Within mBEEF, the point defect Ta<sub>V</sub> (site 1 of 2) in orthorhombic V<sub>3</sub>Ru (Cmcm) (x_Ta = 16.7%) is found to have a near-Fermi-level density of states (DOS, window half-width ≈ 0.4 eV) of 0.654 states/eV per atom.
Within r2SCAN+D4, tetragonal Ba<sub>4</sub>SbBiO(100) (I4mm) (d<sub>slab</sub> = 5.2 Å) is found to have a computed band-gap energy of 0.91 eV.
Within PET-OMat-S+D3(BJ) (machine-learned potential), the point defect I<sub>S</sub> (site 2 of 3) in monoclinic zirconium trisulphide (P2<sub>1</sub>/m) (1-in-24 replacement) is found to have a substitution energy of 0.49 eV.
The point defect Va<sub>N</sub><sup>0</sup> (next to 4 In, 1 Sc and 1 Y) in tetragonal YScIn<sub>2</sub>N<sub>4</sub> (I4/mmm) (32-atom simulation cell, with respect to the elemental phases) was studied in SevenNet-l3i5 (machine-learned potential), where its defect formation energy equals 1.11 eV.
Within r²SCAN, the point defect Ru<sub>Ir</sub> in rhombohedral Mg<sub>2</sub>IrInO<sub>6</sub> (R3) (1-in-4 replacement) (remark: not the ground state) is found to have a lattice parameter a of 5.214 Å, a c-axis length of 14.03 Å, an average of the 6 shortest interatomic distances from the doping site of 1.968 Å and a volume change per atom of -0.081 %.
Within mBJ, tetragonal MgHgSi<sub>2</sub>P<sub>4</sub> (I-4) is found to have a directionally averaged hole effective mass (harmonic mean) of 0.842 m_e.
Within PET-OMat-S (machine-learned potential), monoclinic Ca<sub>3</sub>PdNi (P2<sub>1</sub>/m) is found to have a Voigt–Reuss–Hill shear modulus of 14.07 GPa, a VRH-averaged elastic modulus E of 37.52 GPa, a Hill-averaged Poisson ratio of 0.333, a speed of sound (longitudinal, polycrystalline) of 3.875 km/s, a speed of sound (shear waves, polycrystal) of 1.939 km/s and a Debye temperature Θ<sub>D</sub> from the average sound velocity of 220.6 K.
Within r²SCAN, monoclinic La<sub>4</sub>CSe<sub>3</sub>(110) (P2/c) (d<sub>slab</sub> = 10.7 Å) is found to have an E<sub>surf</sub> of 0.82 J/m^2.
tetragonal BaYAg<sub>2</sub> (P4/mmm) was studied in PET-OMAD-S (machine-learned potential), where its Voigt–Reuss–Hill shear modulus equals 17.48 GPa, its VRH-averaged elastic modulus E equals 45.90 GPa, its elastic stiffness c11 equals 60.21 GPa, its elastic stiffness c12 equals 31.53 GPa, its elastic stiffness c13 equals 28.82 GPa and its elastic stiffness c33 equals 70.02 GPa.
Within r²SCAN, monoclinic In<sub>3</sub>Ga<sub>3</sub>Al<sub>2</sub>P<sub>2</sub>As<sub>6</sub> (C2) is found to have a directionally averaged hole effective mass (harmonic mean) of 0.169 m_e and a formation energy referenced to the Pmm2 phases of In<sub>3</sub>AlPAs<sub>3</sub> and Ga<sub>3</sub>AlPAs<sub>3</sub> of 7.964 meV/atom.
A neutral indium vacancy (site 2 of 2) in trigonal InGaAl₂N₄ (P3m1) (48-atom cell, from the pure elements) was studied in r2SCAN+rVV10, where its defect formation energy equals 5.67 eV.
monoclinic Hf<sub>5</sub>Zr<sub>3</sub>N<sub>8</sub> (P2/m) was studied in LAK, where its near-Fermi-level density of states (DOS, window half-width ≈ 0.4 eV) equals 0.280 states/eV per atom.
tetragonal Nb<sub>2</sub>MoWO<sub>10</sub> (P-4m2) was studied in PBEsol+DMFT, where its largest paramagnetic-state d-shell local moment at long times equals 0.814 μ_B and its largest instantaneous d-shell magnetic moment equals 1.693 μ_B.
orthorhombic CdGaNO (Pca2<sub>1</sub>) was studied in GGA-PBEsol, where its E<sub>f</sub> equals -0.82 eV per atom.
Within PET-OMAD-S (machine-learned potential), hexagonal AlTiSiN (P6<sub>3</sub>mc) is found to have a volume of 11.9 Å³ per atom.
Within HISS, monoclinic CoTi<sub>2</sub>S<sub>4</sub>(001) (C2/m) (d<sub>slab</sub> = 10.2 Å) is found to have an E<sub>vac</sub> − E<sub>F</sub> of 5.21 eV.
FePd2Ni5 (Pbam) was studied in HISS (remark: doubtful: the cells may be in different spin or electronic states, so their differences needn't come from the stated change), where its near-Fermi-level density of states (DOS, window half-width ≈ 0.4 eV) equals 0.226 states/eV per atom and its spin polarisation of the electronic states near the Fermi level equals -24.33 %.
The point defect Ti<sub>Al</sub><sup>0</sup> in hexagonal Ti<sub>2</sub>Al (P6<sub>3</sub>/mmc) (36-atom simulation cell, Al-rich chemical potentials) was studied in DFT-LDA (remark: doubtful: it includes the strain energy of another functional's geometry), where its defect formation energy equals 1.73 eV.
A (101) thin film of Sr<sub>2</sub>Ag<sub>2</sub>In (~9 Å thick, indexed on the ordered crystal's axes) was studied in r²SCAN, where its E<sub>vac</sub> − E<sub>F</sub> equals 2.61 eV.
Within HISS, orthorhombic Cu<sub>2</sub>SiS<sub>3</sub>(110) (Cmc2<sub>1</sub>) (d<sub>slab</sub> = 16.3 Å) is found to have an electron affinity (EA) of 3.46 eV.
tetragonal BaGa<sub>4</sub>(100) (I4/mmm) (d<sub>slab</sub> = 11.3 Å) was studied in GGA-PBEsol, where its E<sub>surf</sub> equals 0.80 J/m^2.
monoclinic Na<sub>3</sub>LiC<sub>4</sub>N<sub>4</sub> (Pm) was studied in DFT-LDA (remark: doubtful: it includes the strain energy of another functional's geometry), where its formation energy referenced to the Pnma phases of LiCN and NaCN equals 5.038 meV/atom.
The point defect Va<sub>Cd</sub><sup>0</sup> (site 2 of 2) in rhombohedral Mg<sub>2</sub>Cd<sub>2</sub>Zn<sub>3</sub>O<sub>7</sub> (R3m) (42-atom simulation cell, with respect to the elemental phases) was studied in r2SCAN+rVV10, where its defect formation energy equals 5.13 eV.
Within r2SCAN+rVV10, the point defect Pb<sub>Mg</sub> in antiperovskite MgCo<sub>3</sub>C (1-in-8 replacement) (remark: doubtful) is found to have a near-Fermi-level density of states (DOS, window half-width ≈ 0.4 eV) of 0.769 states/eV per atom and a net spin magnetization integrated over the cell of 22.18 μ_B.
Within GGA-PBEsol, hexagonal Ta<sub>4</sub>AlB<sub>10</sub> (P6/mmm) is found to have an E<sub>f</sub> of -0.58 eV per atom.
CrIr2Rh (I-4m2) was studied in HSE, where its total magnetic moment per atom equals 0.69 Bohr magnetons per atom.
The point defect Mg<sub>Ga</sub><sup>0</sup> (8-fold site) in tetragonal MgRu<sub>4</sub>FeGa<sub>2</sub> (P4/mmm) (32-atom simulation cell, with respect to the elemental phases) was studied in optPBE-vdW (remark: not the ground state; doubtful: it includes the strain energy of another functional's geometry), where its defect formation energy equals 1.13 eV.
Bi substituting for Te (site 5 of 5) in Be3Zn3SeTe5 (P3m1) (1 in 15) was studied in BEEF-vdW, where its substitution energy equals 1.76 eV.
The point defect Rh<sub>Mg</sub><sup>0</sup> in cubic MgTiIrRh (F-43m) (calculated in a cell of 32 atoms) was studied in GGA-PBEsol, where its near-Fermi-level density of states (DOS, window half-width ≈ 0.4 eV) equals 0.430 states/eV per atom.
Within GGA-PBEsol, Se substituting for P in RbZnP (P-6m2) (1 in 12) (remark: doubtful) is found to have a substitution energy of -0.38 eV.
Within HSE, tetragonal HfTiSi(001) (P4/nmm) (d<sub>slab</sub> = 14.5 Å) is found to have a near-Fermi-level density of states (DOS, window half-width ≈ 0.2 eV) of 0.510 states/eV per atom.
Within MEAM (force field), Ca5Mg (P4/mmm) is found to have a lowest zone-center optical phonon frequency (negative if imaginary) of 53.19 cm⁻¹.